compound & space group & theory & average volume per atom [Å³ per atom] \\
\hline
KLiPuO$_{3}$ & #11 & DFT (r2SCAN) & 15.9 \\
Ra4PoI5 & Immm & r2SCAN+rVV10 & 51.3 \\
CsKNaBi & P-3m1 & r2SCAN+rVV10 & 42.5 \\
Y$_{3}$In$_{3}$ZrSe$_{8}$ & #166 & r2SCAN+rVV10 & 28.8 \\
Gd4CoCl5 & C2/m & r2SCAN+rVV10 & 26.6 \\
Ca$_{5}$Au$_{6}$In & #71 & DFT (r2SCAN) & 22.8 \\
SrEuCdO$_{2}$Cl$_{2}$ & #8 & DFT (r2SCAN) & 21.4 \\
KNaCoCl$_{4}$ & #11 & r2SCAN+U+rVV10 & 25.6 \\
Sc$_{5}$ZnGa$_{4}$ & #123 & DFT (r2SCAN) & 18.6 \\
Y$_{3}$PdSn$_{2}$ & #62 & DFT (r2SCAN) & 26.4 \\
Ti$_{4}$Mo$_{3}$Rh & #47 & DFT (r2SCAN) & 15.4 \\
Sc5Cu2Te & I4/mcm & DFT (r2SCAN) & 20.5 \\